DFT results

| crystal | symmetry | theory | formation energy from the elements [eV per atom] |
|---|---|---|---|
| orthorhombic Al4NP2As | Pmm2 | r²SCAN | -0.71 |